Simulation summary

1. In8P3As5 (P2): r²SCAN directional harmonic mean hole mass ⟨1/mh*⟩⁻¹ 0.079 m0
2. GeTi3O8 (C2/m): GGA-PBEsol calculated Eg (direct) 1.414 eV